Simulation summary

| Compound | System | Method | Remark | Result |
|---|---|---|---|---|
| vacuum-separated Hf₀.₅Zr₀.₅O₂ (111) slab containing 10 cation planes and constructed from the non-centrosymmetric orthorhombic structure (space group Pca2_1) | polar axis: c, ordering: alternate Hf and Zr planes, adsorbates: none | r²SCAN on r²SCAN+rVV10 geometries | not checked against measurements | energy of the crystal that it was cut from relative to the bulk monoclinic (P21/c) phase 54.6 meV per cation; vacuum level at the polarization's positive face minus that at its negative face -3.96 eV |
| freestanding HfO₂ membrane with (100) faces and 6 cation layers, derived from the cubic Fm-3m polymorph | 1 H₂O adsorbed on each surface per 25 Å² cell | r²SCAN on r²SCAN+rVV10 geometries | not checked against measurements | energy of the crystal that it was cut from relative to the bulk monoclinic (P21/c) phase 233.2 meV per cation |